Calculations on Rb2MgGeTe4 [I-42m, #121] (-1.6% biaxial strain parallel to (100)) with B3LYP yield a calculated E_gap of 2.0 eV.